GeSi3C6 [R3m, rhombohedral], at 4 GPa
functional: rev-vdW-DF2
D(E) averaged from about 0.2 eV below to about 0.2 eV above E_F: 0.204 states/eV per atom

Cu-Cd compound CuCd [Pm-3m, cubic], +1% biaxial strain in the (001) plane
functional: optB88-vdW
remark: doubtful
strain energy E_s: 1.121 meV atom⁻¹

cubic antiperovskite MgCNi3, -2.4% biaxial strain in the (001) plane
functional: SevenNet-0 (machine-learned potential)
strain energy E_s: 7.967 meV atom⁻¹
direction-averaged in-plane stress σ_ip (positive for tension): -5.107 GPa

SnSi3O8 [C2, monoclinic]
functional: WC
remark: doubtful: it includes the strain energy of another functional's geometry
enthalpy of formation: -2.41 eV per atom